transition-state theory on optB88-vdW//r2SCAN+rVV10 gives the reaction O-[C3H9Si]* + MoO2Cl2 → O-MoO2Cl* + [C3H9Si]Cl at a full inhibitor layer of (diethylamino)trimethylsilane (bound by SiMe3(NEt2) + H* → SiC3H9* + C4H11N; 2.8 per nm²), less one molecule per cell, on amorphous SiO2 with 4.1 OH per nm² (1.45 nm² cell, gas at 10 Pa) (remark: not checked against measurements; one patch of a glass that a learned potential made; the slab has a lower form; with estimated vibrations) a log10 of the rate constant of the reaction from the adsorbed state in s⁻¹ (400 °C) of 1.5.
transition-state theory on ωB97M-V//r2SCAN+rVV10 predicts that the reaction Mo(PhEt)2 → Mo(PhEt)* + PhEt (Mo(PhEt)2 = bis(ethylbenzene)molybdenum) at a full inhibitor layer of acetic acid (bound by AcOH + NH2* → C2H3O2* + NH3; 4.3 per nm²), less one molecule per cell, on amorphous Si3N4 with 4.3×10¹⁴ cm⁻² NH2 and 4.3×10¹⁴ cm⁻² NH (in-plane cell area 1.16 nm², pressure of the gas 10 Pa) (remark: not checked against measurements; from a constrained structure, not a true saddle; its edge-sharing tetrahedra may be unusually reactive; one patch of a glass that a learned potential made; the slab has a lower form; the true top may be higher; with estimated vibrations) has a log10 of the rate constant of the reaction from the adsorbed state in s⁻¹ (250 °C) of -10.5.
transition-state theory on optB88-vdW//r2SCAN+rVV10 gives the reaction [C5H5N]H* + HfCl4 → [C5H5N]HfCl3* + HCl at a full inhibitor layer of pyridine (bound by pyridine + H* → C5H6N*; 1.4 per nm²) on amorphous TiO2 with 4.1 OH/nm² (in-plane cell area 1.46 nm², pressure of the gas 10 Pa) (remark: not checked against measurements; a lower path may exist; an unconfirmed saddle; one patch of a glass that a learned potential made; the reference layer relaxed to a lower form; with estimated vibrations) a log10 of the rate constant of the reaction from the adsorbed state in s⁻¹ (250 °C) of -2.0.
transition-state theory on optB88-vdW//r2SCAN+rVV10 gives the reaction [C2H5O]* + Ru(chd)(CO)3 → [C2H5O]Ru(chd)(CO)2* + CO (Ru(chd)(CO)3 = tricarbonyl(1,3-cyclohexadiene)ruthenium) at a full inhibitor layer of ethanol (bound by EtOH → C2H5O* + ½ H2; 5.7 per nm²) on Ru(0001) (clean surface) (in-plane cell area 1.57 nm², pressure of the gas 10 Pa) (remark: not checked against measurements; from a constrained structure, not a true saddle; the top may be a constrained point on the way into the layer; with estimated vibrations) a log10 of the rate constant of the reaction from the adsorbed state in s⁻¹ (250 °C) of -13.8.
transition-state theory on optB88-vdW//r2SCAN+rVV10 predicts that the reaction BuNH2 → C4H10N* + H* (by C-H scission, with the H going to the surface's N; BuNH2 = butylamine) on clean TiN(100) (in-plane cell area 1.16 nm², pressure of the gas 10 Pa) (remark: r2SCAN+rVV10 missed its lab check on sticking probabilities; with estimated vibrations) has a log10 of the rate constant of the reaction from the adsorbed state in s⁻¹ (250 °C) of 0.5.
transition-state theory on HSE06-D3(BJ)//r2SCAN+rVV10 gives the reaction Ru(tmm)(CO)3 → Ru(tmm)(CO)2* + CO (Ru(tmm)(CO)3 = tricarbonyl(trimethylenemethane)ruthenium) at a full inhibitor layer of acetic acid (bound by AcOH + OH* → C2H3O2* + H2O; 6.7 per nm²) on amorphous HfO2 with 6.7 OH/nm² (in-plane cell area 1.19 nm², pressure of the gas 10 Pa) (remark: not checked against measurements; a structure isn't fully relaxed; a surface atom is drawn up, over an unknown barrier; from a constrained structure, not a true saddle; one patch of a glass that a learned potential made; other bonds change too; with estimated vibrations) a log10 of the rate constant of the reaction from the adsorbed state in s⁻¹ (250 °C) of -31.7.
transition-state theory on HSE06-D3(BJ)//r2SCAN+rVV10 gives the reaction HfCp2Cl2 → Hf(C5H5)2Cl* + Cl* (HfCp2Cl2 = dichlorobis(cyclopentadienyl)hafnium) on a-WO3 with 4.1 OH/nm² (W native oxide model) (in-plane cell area 1.46 nm², pressure of the gas 10 Pa) (remark: r2SCAN+rVV10 missed its lab check on sticking probabilities; a lower path may exist; one patch of a glass that a learned potential made; with estimated vibrations) a log10 of the rate constant of the reaction from the adsorbed state in s⁻¹ (250 °C) of 8.1.
transition-state theory on optB88-vdW//r2SCAN+rVV10 gives the reaction [C6H5N]H* + MoO2Cl2 → [C6H5N]MoO2Cl* + HCl at a full inhibitor layer of aniline (bound by aniline + OH* → C6H6N* + H2O; 4.5 per nm²), less one molecule per cell, on amorphous Al2O3 with 7.2 OH per nm² (1.11 nm² cell, gas at 10 Pa) (remark: not checked against measurements; one patch of a glass that a learned potential made; the slab has a lower form; with estimated vibrations) a log10 of the rate constant of the reaction from the adsorbed state in s⁻¹ (400 °C) of 7.6.
transition-state theory on optB88-vdW//r2SCAN+rVV10 predicts that the reaction Ru(C5H5)* + H2 → RuH* + CpH on hydroxylated monoclinic ZrO2(-111), with 4.5 bridging OH per nm², carrying the product of O-H* + RuCp2 → O-Ru(C5H5)* + CpH (in-plane cell area 1.33 nm², pressure of the gas 10 Pa) (remark: not checked against measurements; a lower path may exist; the precursor's own reaction is doubtful; with estimated vibrations) has a log10 of the rate constant of the reaction from the adsorbed state in s⁻¹ (250 °C) of -9.6.
transition-state theory on rev-vdW-DF2//r2SCAN+rVV10 gives the reaction Ru(tmm)(CO)3 → C7H5O3Ru* + H* (by C-H scission; Ru(tmm)(CO)3 = tricarbonyl(trimethylenemethane)ruthenium) at a full inhibitor layer of acetic acid (bound by AcOH → C2H3O2* + ½ H2; 7.4 per nm²) on bare W(110) (1.48 nm² cell, gas at 10 Pa) (remark: not checked against measurements; from a constrained structure, not a true saddle; the inhibitors move aside, over an unknown barrier; with estimated vibrations) a log10 of the rate constant of the reaction from the adsorbed state in s⁻¹ (250 °C) of -38.2.
transition-state theory on rev-vdW-DF2//r2SCAN+rVV10 predicts that the reaction [C5H4N]* + Hf(NEtMe)4 → NEtMe* + [C5H4N]Hf(NEtMe)3* (Hf(NEtMe)4 = tetrakis(ethylmethylamido)hafnium) at a full inhibitor layer of pyridine (bound by pyridine → C5H4N* + ½ H2; 4.7 per nm²) on bare Cu(111) (1.48 nm² cell, gas at 10 Pa) (remark: not checked against measurements; a surface atom is drawn up, over an unknown barrier; from a constrained structure, not a true saddle; with estimated vibrations) has a log10 of the rate constant of the reaction from the adsorbed state in s⁻¹ (250 °C) of -23.1.
transition-state theory on optB88-vdW//r2SCAN+rVV10 gives the reaction [C6H5N]H* + Ru(EtCp)2 → [C6H5N]Ru(EtCp)* + EtCpH (Ru(EtCp)2 = bis(ethylcyclopentadienyl)ruthenium) at a full inhibitor layer of aniline (bound by aniline → C6H6N* + ½ H2; 2.0 per nm²), less one molecule per cell, on Co(0001) (clean surface) (in-plane cell area 1.47 nm², pressure of the gas 10 Pa) (remark: not checked against measurements; with estimated vibrations) a log10 of the rate constant of the reaction from the adsorbed state in s⁻¹ (250 °C) of -6.9.
transition-state theory on rev-vdW-DF2//r2SCAN+rVV10 gives the reaction O-H* + HfCp2Cl2 → O-Hf(C5H5)Cl2* + CpH (HfCp2Cl2 = dichlorobis(cyclopentadienyl)hafnium) on amorphous Ta2O5 with 4.7 OH/nm² (in-plane cell area 1.27 nm², pressure of the gas 10 Pa) (remark: this method missed its lab check on sticking probabilities; one patch of a glass that a learned potential made; the slab has a lower form; with estimated vibrations) a log10 of the rate constant of the reaction from the adsorbed state in s⁻¹ (250 °C) of 2.3.
transition-state theory on rev-vdW-DF2//r2SCAN+rVV10 predicts that the reaction Si-H* + aniline → Si-NHPh* + H2 on H-terminated Si(100)-(2×1), one H per surface dimer atom (in-plane cell area 1.18 nm², pressure of the gas 10 Pa) (remark: this method missed its lab check on sticking probabilities; a lower path may exist; with estimated vibrations) has a log10 of the rate constant of the reaction from the adsorbed state in s⁻¹ (250 °C) of -4.2.